| formula | symmetry | system | theory | result |
|---|---|---|---|---|
| InGa3AsSb3 | Cm | - | LDA | density of states within about 0.2 eV of the Fermi energy 0.384 states/eV per atom |
| trigonal GeSi6C | P3m1, #156 | biaxially strained by +0.5% in the (0001) plane | r²SCAN | density of states within about 0.2 eV of the Fermi energy 0.062 states/eV per atom; energy relative to the unstrained structure 0.624 meV/atom; direction-averaged in-plane stress σ_ip (positive for tension) 1.132 GPa |